First-principles data

formula & case & method & remark & E_seg,min (from a bulk Cu substitutional site, negative if bound) [eV] \\
\hline
La-doped Σ3 (111)[1-10] symmetric tilt grain boundary of fcc Cu & one solute per 0.66 nm² of boundary area & RPBE & the same calculation in r2SCAN missed its lab check & 0.13 \\